Simulation summary

[r2SCAN+rVV10] Cs1 S3 Te1 Zr2 (I4/mmm), (001)-oriented surface: surface energy = 0.15 J/m²
[VASP (PBE)] mixed F/SH-terminated Si(111) (F:SH = 2:1) (remark: counted from the hydrogen-terminated face): Δ(surface stress) = -0.172 N/m
[NEVPT2] O6 Sc2 Te1 (P321): vertical excitation energy to the ⁴T2 state of Cr(III) = 1.94 eV, position of the Cr³⁺ ⁴T_1(⁴F) absorption band = 2.94 eV
[DD-r2SCANH with spin-orbit coupling] K4ZnBeO4 (I222): E_g^dir − E_g (DD-r2SCANH) = 0.18 eV